{"formula": "Mn2Fe3W(PO4)6", "sg": "R3", "xc": "r2SCAN+U", "largest local moment [Bohr magnetons]": 4.33, "magnetisation μ0M [T]": 0.10, "FM stabilisation energy against the most favourable competing order [meV per magnetic atom]": -17}
{"formula": "Ba4FeNbO8", "sg": "P2_1/c", "xc": "r2SCAN+U", "remark": "the magnetic order is undecided", "largest local moment [Bohr magnetons]": 3.69, "magnetisation μ0M [T]": 0.12, "FM stabilisation energy against the most favourable competing order [meV per magnetic atom]": 0.0}
{"formula": "SrCa4O5", "sg": "R-3m", "xc": "r2SCAN", "density [g/cm^3]": 3.77, "ΔE vs. competing phases [meV per atom]": 18, "atomisation energy per atom [eV/atom]": 5.59}
{"formula": "MnGa4O8", "sg": "C2/m", "xc": "HSE06", "calculated E_gap [eV]": 3.3}
{"formula": "BaSrYWO6", "sg": "P-1", "xc": "r2SCAN", "largest local moment [Bohr magnetons]": 0.46, "magnetisation μ0M [T]": 0.08, "FM stabilisation energy against the most favourable competing order [meV per magnetic atom]": 6}
{"formula": "KPt2S3", "sg": "R-3m", "xc": "the RPA on a reaction (on r2SCAN's orbitals)", "ΔE_RPA for loss of S(s) [eV per S atom]": 0.81}
{"formula": "AgIn3Sb2Te2", "sg": "P-4m2", "case": "(001) slab", "xc": "r2SCAN+rVV10", "ionization potential (IP) [eV]": 5.4}
{"formula": "lithium orthoborate", "sg": "P2_1/c", "case": "(11-1) slab", "xc": "r2SCAN+rVV10", "γ_surf [J m-2]": 0.8}
{"formula": "La2Pd2O5", "sg": "P4_2/m", "case": "carriers: holes", "xc": "HSE06 with spin-orbit coupling where it matters, at 300 K", "density of states effective mass of holes calculated with the HSE06 hybrid functional [m₀]": 7.07}
{"formula": "Cr3BO6", "sg": "Pnma", "xc": "r2SCAN", "modulus of elasticity in shear [GPa]": 123, "elastic modulus (E) [GPa]": 310}
{"formula": "KFeAlH6", "sg": "P312", "xc": "r2SCAN", "average H2 desorption energy for complete release [eV per molecule]": 0.51, "theoretical gravimetric H2 release capacity [%]": 4.73}
{"formula": "Sm3Lu", "sg": "P6_3/mmc", "xc": "r2SCAN", "modulus of elasticity in shear [GPa]": 24, "elastic modulus (E) [GPa]": 59}